tetragonal InSnScC2 [#115] by PET-OMAD-S (machine-learned potential) => lowest Γ-point phonon frequency excluding acoustic modes (imaginary reported as negative) -42.96 cm-1
monoclinic Mg3PbSe2Te2 [#6] by SevenNet-l3i5 (machine-learned potential) => lowest Γ-point phonon frequency excluding acoustic modes (imaginary reported as negative) 15.25 cm-1